First-principles data

Cr₂InTe₄ (#141), Sn incorporated on the Cr sublattice (SnCr), substitution level 1/8; MACE-MPA-0 (machine-learned potential); substitution energy E_sub 0.2 eV
CsLaSTe (#160), Lu incorporated on the La sublattice (LuLa), substitution level 1/13; HSE06; calculated largest energy gap near the Fermi level 2.287 eV; calculated electronic gap between occupied and empty levels 2.287 eV
Sr₂AgO₂Br (#166), (112̄0) slab, 4.0 Å thick layer; HSE12s; calculated energy band gap 3.3 eV
Pd₃AsSe (#12); r2SCAN+rVV10; calculated energy band gap 0.0 eV
NiAu₄Cu₅ (#123), (101) slab, 11.0 Å thick layer; r2SCAN+rVV10 (remark: doubtful); DOS near E_F (about ±0.2 eV) 0.490 states/eV per atom
Mg₃Ir₂CuIn₃ (#189); PBEsol; bulk modulus 104 GPa
HHgOF (#19), Sb incorporated on the Hg sublattice (SbHg), substitution level 1/8; PET-OMAD-S+D3(BJ) (machine-learned potential); substitution energy E_sub -1.6 eV
Nb9SeS8 (R3m), far pair; SCAN+rVV10; DOS near E_F (about ±0.4 eV) 0.592 states/eV per atom